Computed values

Within harmonic transition-state theory on rev-vdW-DF2, CH3OH(ads) → CH3(ads) + OH(ads) on Mo(110) at an acac precoverage of 2.3 nm⁻² (1.75 nm² cell, acac: acetylacetonate) (remark: this method missed its lab check on clean surfaces' barriers; the layer has a lower arrangement that the search missed; the barrier may be too low, as DFT didn't follow the whole path) is found to have a log10 of the forward rate constant in s⁻¹ (200 °C) of 2.8, a log10 of the forward rate constant in s⁻¹ (300 °C) of 4.8, a log10 of the forward rate constant in s⁻¹ (400 °C) of 6.3 and a log10 of the reaction probability per collision from the gas (300 °C, if the layer doesn't block it) of -5.1.
An ordered monolayer of the carboxylic acid C12H24O3 (R-COOH → RCOO* + ½ H2, R = 11-hydroxyundecyl) on Ag(111) (clean surface) (coverage 5.56 molecules nm⁻², 2 per surface cell) was studied in rev-vdW-DF2 (remark: not checked against measurements), where its reaction energy per molecule (from the uncoated surface and the gas, negative if favourable) equals -1.27 eV, its reaction energy per area (from the uncoated surface and the gas, negative if favourable) equals -7.1 eV/nm² and its work function of the uncoated surface equals 4.77 eV.
A Si atom (bonded to 2 O at 1.62 to 1.66 Å, 1 N at 1.73 Å and 1 Si at 2.59 Å; 1.3 Å from the defect's centre; 3.3 Å into the amorphous Si2N2O from the interface) at an O vacancy (charge 0; 2.8 Å into the amorphous Si2N2O from the interface) in a stack of Si2N2O layer on the (001) surface of silicon was studied in HSE06 ΔSCF (remark: atoms' shifts narrowly missed their lab check; one small model of the interface; the frozen core made Si's shifts 12% too large in test molecules), where its core-level Si 2p binding-energy shift (relative to the same atom without the defect) equals -0.74 eV.
The reaction S-H* + ZnEt2 → S-ZnEt* + C2H6 (first ligand exchange) on Ge(100)-(2×1) with 0.5 ML SH and 0.5 ML H, one of each per dimer, every SH on the same side of the dimer row (1.28 nm² surface cell) was studied in transition-state theory on r2SCAN+rVV10 (remark: this method missed its lab check on barriers), where its log10 of the rate constant of crossing the barrier in s⁻¹ (from the adsorbed state, 100 °C) equals 6.3, its log10 of the rate constant of crossing the barrier in s⁻¹ (from the adsorbed state, 200 °C) equals 7.6, its log10 of the rate constant of crossing the barrier in s⁻¹ (from the adsorbed state, 300 °C) equals 8.4 and its log10 of the rate constant of crossing the barrier in s⁻¹ (from the adsorbed state, 400 °C) equals 9.0.